DFT results

amorphous In2O3, reaction In-O + H2 → In-H + H-O of one molecule with one In-O bond, at one 2.23 Å bond picked as typical, with the attacked In bonded to 6 O, and the leaving O to 4 In at angles of 101°, 103° and 114° to the bond, at the transition state; r2SCAN+rVV10 (remark: a learned potential made the glass; reducing the cations instead may be far more favourable); q_Bader(attacked In) 1.94 e; Bader charge on the leaving O atom -1.25 e; QTAIM charge of the molecule's attacking H atom -0.08 e; Bader charge of the transferred hydrogen 0.07 e